Simulation summary

| compound | space group | theory | remark | c-axis Drude plasma frequency [eV] | ρλ product along [001] [10⁻¹⁶ Ω m²] |
|---|---|---|---|---|---|
| ordered HfSe1.5Te0.5 | P3m1 | PBE+D3(BJ) | doubtful | 0.585 | 430.8 |